Calculations on CH3|Ge1Si1|H at −0.48% strain with 6×10¹² electrons per cm² with our DFT code (LDA, rigid bands) yield a V<sub>G</sub> of 2.08 V and a capacitance-equivalent thickness (CET) of 1.69 nm.

Calculations on H|Si1Ge1|F at +1% strain with 16.5×10¹² holes per cm² with r²SCAN yield a V<sub>G</sub> of -1.38 V and a capacitance-equivalent thickness (CET) of 1.78 nm.

Calculations on H|Si2|CH3 at +0.7% strain with 12×10¹² holes per cm² with Quantum ESPRESSO (PBE, charged gate) yield a V<sub>G</sub> of -1.23 V and a capacitance-equivalent thickness (CET) of 1.72 nm.

Calculations on CCH|Si1Ge2Si1|H at +0.5% strain with 16×10¹² electrons per cm² with our DFT code (LDA, charged gate) yield a V<sub>G</sub> of 3.40 V and a capacitance-equivalent thickness (CET) of 1.95 nm.